Calculated properties

calcium fluoride (CaF₂) (Fm-3m, No. 225), S_F | hybrid DFT (HSE06) (remark: not checked against measurements) | free-to-bound emission linewidth at 300 K (hole capture in charge state -1) 0.73 eV
zinc-blende CdS (F-43m), interstitial Cu | DD-RSH-CAM (remark: a lower state may be missing; this method missed its lab check on levels) | full width at half maximum of the emission band at 300 K for electron capture at charge +2 0.40 eV
HZO (HfZrO₄) (P-1, No. 2), N_O, ordered alloy, Wyckoff position 2i with 1 Hf, 2 Zr and 1 O neighbors at an average distance of 2.20 Å | hybrid DFT (HSE06) (remark: a charge may not be stable; not checked against measurements) | full width at half maximum of the emission band at 300 K for electron capture at charge 0 0.67 eV
α-quartz germania, B_Ge | DD-RSH-CAM (remark: this method missed its lab check on levels) | full width at half maximum of the emission band at 300 K for electron capture at charge 0 0.97 eV
beta-silicon nitride (P6₃/m, No. 176), Pd_Si | hybrid DFT (HSE06) | full width at half maximum of the emission band at 300 K for electron capture at charge -1 0.63 eV
cubic yttria, Ir_Y, lattice site of multiplicity 8 and Wyckoff letter a, bonded to 6 O, bond lengths averaging 2.28 Å | hybrid DFT (HSE06) | full width at half maximum of the emission band at 300 K for electron capture at charge +1 0.66 eV
Al7 In1 N8 (Cm, No. 8), Bi_In, alloy with an ordered atomic arrangement | DD-RSH-CAM | full width at half maximum of the emission band at 300 K for electron capture at charge +2 0.65 eV
magnesium aluminate spinel (Fd-3m, No. 227), Fe_Mg | hybrid DFT (HSE06) (remark: this method missed its lab check on levels) | full width at half maximum of the emission band at 300 K for electron capture at charge +1 0.81 eV
B3 aluminum arsenide, Ta_Al | DD-RSH-CAM | full width at half maximum of the emission band at 300 K for electron capture at charge +1 0.22 eV
indium gallium zinc oxide (ZnInGaO₄) (R3m, No. 160), Bi_Zn | hybrid DFT (HSE06) | full width at half maximum of the emission band at 300 K for electron capture at charge +2 0.59 eV
4H-silicon carbide, Mn_Si, lattice site of multiplicity 2 and Wyckoff letter a, bonded to 4 C, bond lengths averaging 1.88 Å | DD-RSH-CAM (remark: this method missed its lab check on levels) | full width at half maximum of the emission band at 300 K for electron capture at charge 0 0.38 eV
rocksalt magnesium oxide, B_Mg | hybrid DFT (HSE06) (remark: this method missed its lab check on levels) | free-to-bound emission linewidth at 300 K (hole capture in charge state 0) 0.99 eV
α-quartz silica (P3₂21, No. 154), Al_Si | hybrid DFT (HSE06) (remark: a lower state may be missing; not checked against measurements) | full width at half maximum of the emission band at 300 K for electron capture at charge 0 0.85 eV
rutile MgF2 (P42/mnm), Sc on Mg's site | hybrid DFT (HSE06) (remark: this method missed its lab check on levels) | free-to-bound emission linewidth at 300 K (hole capture in charge state 0) 0.83 eV
cristobalite-like germanium diselenide (I-42d, No. 122), vanadium dopant on a Ge site | hybrid DFT (HSE06) (remark: this method missed its lab check on levels) | full width at half maximum of the emission band at 300 K for electron capture at charge 0 0.33 eV
ferroelectric lithium tantalate, F_O | DD-RSH-CAM (remark: this method missed its lab check on levels) | free-to-bound emission linewidth at 300 K (hole capture in charge state 0) 0.76 eV